First-principles data

Formula & Symmetry & System & Method & Remark & Surface energy [J/m²] \\
\hline
rhombohedral La$_2$LiAsO$_6$ & R$\bar{3}$ & (11$\bar{2}$0) facet & DFT-r2SCAN & - & 1.1 \\
tetragonal PdRuHf$_2$As$_2$ & I$\bar{4}$2d & (111) facet & DFT-r2SCAN & may be polar & 1.8 \\
orthorhombic WTaCN & Pmm2 & (101) facet & DFT-r2SCAN & - & 3.6 \\
Fe2ZrSi & Fm-3m & (311) surface, no spin & DFT-r2SCAN & - & 2.7 \\
YCoSi2 & Cmcm & (131) surface, no spin & DFT-r2SCAN & - & 1.5 \\
tetragonal Mo$_3$Mg & P4/nmm & (001) facet & DFT-r2SCAN & - & 0.6 \\
orthorhombic MoPbBa$_2$O$_6$ & Cmc2$_1$ & (221) facet & DFT-r2SCAN & - & 0.4 \\
hexagonal KB$_4$CN$_3$ & P6$_3$/mmc & (0001) facet & DFT-r2SCAN & - & 0.4 \\